{"compound": "Ni2Al5", "space_group": "P63/mmc, No. 194", "system": "neutral Ni vacancy (9-fold site), 28 atoms/cell", "method": "PBE", "mean outward displacement of first-shell atoms from the defect site [Å]": -0.046, "max. displacement of host atoms [Å]": 0.145}
{"compound": "SnGeSiN4", "system": "(100) film, about 14 Å thick (on the ordered crystal's own axes), with Pb for the outermost Sn", "method": "r2SCAN", "electron affinity χ [eV]": 5.4}
{"compound": "ordered Al0.75Ga0.25Sb", "space_group": "P-43m, No. 215", "method": "revPBE", "max. Γ phonon freq. (computed cell) [cm^-1]": 317.7, "mixing enthalpy with respect to F-43m GaSb and F-43m AlSb [meV/atom]": 2.190}
{"compound": "zinc-blende silicon carbide", "system": "substitutional Al on the Si site, substituted fraction x = 1/27", "method": "LDA", "remark": "doubtful: the moment doesn't fit the electron count, so bands are partly filled on this k-mesh", "net spin magnetic moment per cell [Bohr magnetons]": 0.721, "largest single-site spin moment (m_max) [Bohr magnetons]": 0.035}
{"compound": "(11-20) ordered Ga0.5Al0.5N surface", "space_group": "P3m1, No. 156", "system": "slab thickness = 9.4 Å", "method": "HSE06@PBE", "ionisation energy [eV]": 6.7}
{"compound": "(11-20) Al3As2Sb surface", "space_group": "P3m1, No. 156", "system": "slab thickness = 10.3 Å", "method": "PBE", "ionisation energy [eV]": 5.0}
{"compound": "Sn2BiNbO6", "space_group": "R3, No. 146", "system": "isolated sheet, layer count 2", "method": "HSE06@PBE", "calculated lowest direct band-gap energy E_dir [eV]": 3.524}
{"compound": "Mg6S5Se", "space_group": "P3m1, No. 156", "system": "substitutional As on the Se site, substituted fraction x = 1/4", "method": "HSE06", "remark": "doubtful", "calculated maximum gap around the Fermi energy [eV]": 2.115, "net spin magnetic moment per cell [Bohr magnetons]": 1, "largest single-site spin moment (m_max) [Bohr magnetons]": 0.353}
{"compound": "silica", "space_group": "P1, No. 1", "system": "neutral O vacancy (site 7 of 8), Si-rich case, periodic cell with 24 atoms", "method": "SCAN", "remark": "doubtful: it includes the strain energy of another functional's geometry", "energy of formation [eV]": 1.5}
{"compound": "zinc-blende boron antimonide", "method": "PBEsol", "remark": "doubtful", "mean high-frequency relative permittivity": 11.32, "directionally averaged long-wavelength refractive index": 3.365}
{"compound": "CsK5Cl6", "space_group": "C2/m, No. 12", "method": "HSE06@PBE", "calculated maximum gap around the Fermi energy [eV]": 6.270, "calculated gap between the highest occupied and lowest unoccupied levels [eV]": 6.270}
{"compound": "(11-20) Ga2NAs surface", "space_group": "P3m1, No. 156", "system": "slab thickness = 7.3 Å", "method": "PBE", "calculated lowest direct band-gap energy E_dir [eV]": 0.598}
{"compound": "Co2NiCl5Br", "space_group": "Cm, No. 8", "method": "PBEsol", "largest single-site spin moment (m_max) [Bohr magnetons]": 2.428}
{"compound": "titanium diantimonide", "space_group": "I4/mcm, No. 140", "measured": "a = 6.666, c = 5.817 Å (CuAl2 type)", "method": "PBE", "a-axis length [Å]": 6.727, "unit cell dimension c [Å]": 5.797, "ρ [g/cc]": 7.377, "average nearest-neighbor distance [Å]": 2.903, "minimum nearest-neighbour distance [Å]": 2.899}
{"compound": "(101) CuAl2-type chromium diantimonide surface", "system": "slab thickness = 4.3 Å", "method": "PBE", "electron work function [eV]": 4.0}
{"compound": "(11-20) ordered Mg0.5Zn0.5S0.75Se0.25 surface", "space_group": "P3m1, No. 156", "system": "slab thickness = 3.9 Å", "method": "PET-OMAD-S (machine-learned potential)", "specific surface energy [J m-2]": 0.4}
{"compound": "(010) ordered Ta0.25Nb0.75O2 surface", "space_group": "Cmmm, No. 65", "system": "slab thickness = 10.4 Å", "method": "PBEsol", "density of states within about 0.2 eV of the Fermi energy [states/eV per atom]": 0.449}
{"compound": "ordered In0.75Ga0.25Se0.75S0.25", "space_group": "P3m1, No. 156", "system": "neutral Se vacancy (site 2 of 3), 32-atom cell, μ_i = μ_i(pure element)", "method": "PBE+D3(BJ)", "remark": "doubtful", "energy of formation [eV]": 2.0}
{"compound": "Mo3VS8", "space_group": "Pmm2, No. 25", "method": "r²SCAN+D3(BJ)", "calculated energy band gap [eV]": 0.0}
{"compound": "ordered ZnS0.8Te0.2", "space_group": "I-4m2, No. 119", "method": "AM05", "remark": "doubtful: the pseudopotential, basis or grid may have caused an error", "average volume per atom [Å^3/atom]": 22}
{"compound": "Li2NbBiO6", "space_group": "R3, No. 146", "system": "neutral Bi vacancy, 40 atoms/cell", "method": "RPBE", "net spin magnetic moment per cell [Bohr magnetons]": 5, "largest single-site spin moment (m_max) [Bohr magnetons]": 0.498}
{"compound": "(11-20) GaInO3 surface", "space_group": "R3c, No. 161", "system": "slab thickness = 7.9 Å", "method": "r2SCAN", "specific surface energy [J m-2]": 1.4}
{"compound": "tetragonal barium tetrafluorostannate", "method": "PBE+D3(BJ)", "average volume per atom [Å^3/atom]": 18}
{"compound": "iron monoaluminide", "system": "(110) slab, thickness of about 8 Å, with substitution of the outermost Al by Co", "method": "RPBE", "net magnetic moment μ [μB per atom]": 1.5}